Computed values

Q: What does SevenNet-l3i5 (machine-learned potential) give for GaScAl$_{2}$O$_{6}$ (#44)?
A: The softest optical mode frequency at q = 0 (negative if unstable) is 90.29 cm^-1.

Task: estimate the LDA result for a free-standing 2D crystal of bismuth selenide.
Answer: softest optical mode frequency at q = 0 (negative if unstable) 42.46 cm^-1

Task: estimate the SevenNet-0+D3(BJ) (machine-learned potential) result for YScAlN3 (P3m1).
Answer: softest optical mode frequency at q = 0 (negative if unstable) 151.2 cm^-1

Task: estimate the PET-MAD-S 1.6 (machine-learned potential) result for ordered Si$_{0.5}$Ge$_{0.5}$ (#53) (under biaxial strain of -3% in the (001) plane, other dimensions fixed).
Answer: softest optical mode frequency at q = 0 (negative if unstable) 77.52 cm^-1

Q: What does LDA give for Ga3P2As (P3m1) (on the lattice of In3P2As)?
A: The softest optical mode frequency at q = 0 (negative if unstable) is 66.43 cm^-1.

Q: What does LDA give for InBSb$_{2}$ (#160)?
A: The softest optical mode frequency at q = 0 (negative if unstable) is 40.93 cm^-1.

Task: estimate the PBE result for ordered Ge$_{0.5}$Si$_{2.5}$N$_{4}$ (#6) ([010] axis strained uniaxially by +1.5%).
Answer: softest optical mode frequency at q = 0 (negative if unstable) 150.2 cm^-1

Q: What does PET-MAD-S 1.6 (machine-learned potential) give for LiSrAlF6 (P312)?
A: The softest optical mode frequency at q = 0 (negative if unstable) is 93.22 cm^-1.

Q: What does MACE-MPA-0 (machine-learned potential) give for Th$_{2}$Cu (#140) (same cell size and shape as Th$_{2}$Au)?
A: The softest optical mode frequency at q = 0 (negative if unstable) is 33.78 cm^-1.

Q: What does PET-MAD-S 1.6 (machine-learned potential) give for KCuTiN2 (P-4m2)?
A: The softest optical mode frequency at q = 0 (negative if unstable) is 73.72 cm^-1.

Q: What does PBE+D3(BJ) give for Al$_{2}$NP (#160) ([11-20] axis strained uniaxially by +0.5%)?
A: The softest optical mode frequency at q = 0 (negative if unstable) is 149.3 cm^-1.

Task: estimate the LDA result for HgS (P3221) (on the lattice of HgSe) (remark: doubtful: it relaxed to a cell whose proportions differ from the given one's by over 8%).
Answer: softest optical mode frequency at q = 0 (negative if unstable) 23.53 cm^-1